Calculated properties

According to r2SCAN-D4//ωB97X-D3(BJ), gaseous MoO2⁻ (quartet, anion of: molybdenum dioxide) (remark: the doublet is spin-contaminated, so the true gap may differ much) has an electronic spin-state splitting E_doublet − E_quartet of 0.28 eV. According to B2GP-PLYP-D3(BJ)//ωB97X-D3(BJ), gaseous Mo(OH)2⁺ (quartet, cation of: dihydroxomolybdenum) (remark: the doublet is spin-contaminated, so the true gap may differ much) has an electronic spin-state splitting E_doublet − E_quartet of 0.53 eV. At the r2SCAN-D4//ωB97X-D3(BJ) level, gaseous Ru(O)H (name: hydridooxoruthenium) (remark: the doublet is spin-contaminated, so the true gap may differ much) shows an electronic spin-state splitting E_doublet − E_quartet of 0.41 eV. According to ωB97M-V//ωB97X-D3(BJ), gaseous Nb(O)H⁻ (quartet, anion of: hydridooxoniobium) (remark: the doublet is spin-contaminated, so the true gap may differ much; a ground state's spin is unsure) has an electronic spin-state splitting E_doublet − E_quartet of 0.07 eV. According to r2SCAN-D4//ωB97X-D3(BJ), gaseous NbCl3⁻ (quartet, anion of: niobium trichloride) (remark: the doublet is spin-contaminated, so the true gap may differ much) has an electronic spin-state splitting E_doublet − E_quartet of 0.44 eV. At the r2SCAN-D4//ωB97X-D3(BJ) level, gaseous RuF3 (name: ruthenium trifluoride) shows an electronic spin-state splitting E_doublet − E_quartet of 0.55 eV. According to PBE0-D3(BJ)//ωB97X-D3(BJ), gaseous W(OH)2⁻ (quartet, anion of: dihydroxotungsten) (remark: the doublet is spin-contaminated, so the true gap may differ much) has an electronic spin-state splitting E_doublet − E_quartet of 0.42 eV. According to r2SCAN-D4//ωB97X-D3(BJ), gaseous ZrH (name: zirconium monohydride) (remark: the doublet is spin-contaminated, so the true gap may differ much; a ground state's spin is unsure) has an electronic spin-state splitting E_doublet − E_quartet of 0.24 eV. At the B2GP-PLYP-D3(BJ)//ωB97X-D3(BJ) level, gaseous NiO⁺ (quartet, cation of: nickel monoxide) (remark: the doublet is spin-contaminated, so the true gap may differ much) shows an electronic spin-state splitting E_doublet − E_quartet of 0.46 eV. At the PBE0-D3(BJ)//ωB97X-D3(BJ) level, gaseous MnI(CO)2⁻ (quartet, anion of: dicarbonyliodomanganese) (remark: the doublet is spin-contaminated, so the true gap may differ much) shows an electronic spin-state splitting E_doublet − E_quartet of 0.42 eV. At the B2GP-PLYP-D3(BJ)//ωB97X-D3(BJ) level, gaseous ReI5⁺ (quartet, rearranged, cation of: rhenium pentaiodide) (remark: the doublet is spin-contaminated, so the true gap may differ much; a ground state's spin is unsure) shows an electronic spin-state splitting E_doublet − E_quartet of 0.01 eV. At the B2GP-PLYP-D3(BJ)//ωB97X-D3(BJ) level, gaseous NbO(OH)⁻ (quartet, anion of: hydroxooxoniobium) (remark: the doublet is spin-contaminated, so the true gap may differ much; a ground state's spin is unsure) shows an electronic spin-state splitting E_doublet − E_quartet of 0.10 eV. According to B2GP-PLYP-D3(BJ)//ωB97X-D3(BJ), gaseous MoClBr3⁻ (quartet, anion of: tribromochloromolybdenum) (remark: the doublet is spin-contaminated, so the true gap may differ much) has an electronic spin-state splitting E_doublet − E_quartet of 0.48 eV. At the PBE0-D3(BJ)//ωB97X-D3(BJ) level, gaseous ReO(NMe2)⁺ (quartet, cation of: (dimethylamido)oxorhenium) (remark: the doublet is spin-contaminated, so the true gap may differ much) shows an electronic spin-state splitting E_doublet − E_quartet of 0.43 eV. At the ωB97M-V//ωB97X-D3(BJ) level, gaseous Co(NH2)⁺ (quartet, cation of: amidocobalt) (remark: the doublet is spin-contaminated, so the true gap may differ much) shows an electronic spin-state splitting E_doublet − E_quartet of 0.56 eV. According to B2GP-PLYP-D3(BJ)//ωB97X-D3(BJ), gaseous NbO (name: niobium monoxide) (remark: the doublet is spin-contaminated, so the true gap may differ much) has an electronic spin-state splitting E_doublet − E_quartet of 0.56 eV. According to PBE0-D3(BJ)//ωB97X-D3(BJ), gaseous Ti(NEtMe) (name: (ethylmethylamido)titanium) (remark: the doublet is spin-contaminated, so the true gap may differ much; a ground state's spin is unsure) has an electronic spin-state splitting E_doublet − E_quartet of 0.37 eV. At the PBE0-D3(BJ)//ωB97X-D3(BJ) level, gaseous NbOCl⁻ (quartet, anion of: chlorooxoniobium) (remark: the doublet is spin-contaminated, so the true gap may differ much) shows an electronic spin-state splitting E_doublet − E_quartet of 0.37 eV. At the ωB97M-V//ωB97X-D3(BJ) level, gaseous Nb(OMe)2 (name: dimethoxoniobium) (remark: the doublet is spin-contaminated, so the true gap may differ much) shows an electronic spin-state splitting E_doublet − E_quartet of 0.44 eV. According to B2GP-PLYP-D3(BJ)//ωB97X-D3(BJ), gaseous Ir(MeCp)⁻ (quartet, anion of: (methylcyclopentadienyl)iridium) has an electronic spin-state splitting E_doublet − E_quartet of 0.61 eV. According to B2GP-PLYP-D3(BJ)//ωB97X-D3(BJ), gaseous RhF2Cl⁺ (quartet, cation of: chlorodifluororhodium) (remark: the doublet is spin-contaminated, so the true gap may differ much) has an electronic spin-state splitting E_doublet − E_quartet of 0.38 eV. According to PBE0-D3(BJ)//ωB97X-D3(BJ), gaseous RhCp⁻ (quartet, anion of: (cyclopentadienyl)rhodium) (remark: the doublet is spin-contaminated, so the true gap may differ much) has an electronic spin-state splitting E_doublet − E_quartet of 0.35 eV. At the B2GP-PLYP-D3(BJ)//ωB97X-D3(BJ) level, gaseous RuF2(OH) (name: difluoro(hydroxo)ruthenium) shows an electronic spin-state splitting E_doublet − E_quartet of 0.28 eV. According to B2GP-PLYP-D3(BJ)//ωB97X-D3(BJ), gaseous VOBr⁻ (quartet, anion of: bromooxovanadium) (remark: the doublet is spin-contaminated, so the true gap may differ much) has an electronic spin-state splitting E_doublet − E_quartet of 0.47 eV. At the r2SCAN-D4//ωB97X-D3(BJ) level, gaseous FeCp(NH2)⁺ (quartet, cation of: amido(cyclopentadienyl)iron) (remark: a structure keeps a stray imaginary mode) shows an electronic spin-state splitting E_doublet − E_quartet of 0.23 eV and a sextet energy relative to the quartet (without ZPE) of 0.35 eV. At the r2SCAN-D4//ωB97X-D3(BJ) level, gaseous WCpH2 (name: (cyclopentadienyl)dihydridotungsten) (remark: a ground state's spin is unsure) shows an electronic spin-state splitting E_doublet − E_quartet of 0.02 eV. According to ωB97M-V//ωB97X-D3(BJ), gaseous WMe3 (name: trimethyltungsten) (remark: the doublet is spin-contaminated, so the true gap may differ much) has an electronic spin-state splitting E_doublet − E_quartet of 0.50 eV. According to PBE0-D3(BJ)//ωB97X-D3(BJ), gaseous NbOF⁻ (quartet, anion of: fluorooxoniobium) (remark: the doublet is spin-contaminated, so the true gap may differ much; a ground state's spin is unsure) has an electronic spin-state splitting E_doublet − E_quartet of 0.26 eV. At the PBE0-D3(BJ)//ωB97X-D3(BJ) level, gaseous IrO (name: iridium monoxide) (remark: the doublet is spin-contaminated, so the true gap may differ much; a ground state's spin is unsure) shows an electronic spin-state splitting E_doublet − E_quartet of 0.25 eV. According to B2GP-PLYP-D3(BJ)//ωB97X-D3(BJ), gaseous MnO2 (name: manganese dioxide) (remark: the doublet is spin-contaminated, so the true gap may differ much; spin-contaminated) has an electronic spin-state splitting E_doublet − E_quartet of 0.16 eV. According to B2GP-PLYP-D3(BJ)//ωB97X-D3(BJ), gaseous NiF(OH)⁺ (quartet, cation of: fluoro(hydroxo)nickel) (remark: the doublet is spin-contaminated, so the true gap may differ much) has an electronic spin-state splitting E_doublet − E_quartet of 0.00 eV. At the PBE0-D3(BJ)//ωB97X-D3(BJ) level, gaseous WH4⁻ (quartet, anion of: tungsten tetrahydride) (remark: the doublet is spin-contaminated, so the true gap may differ much) shows an electronic spin-state splitting E_doublet − E_quartet of 0.39 eV.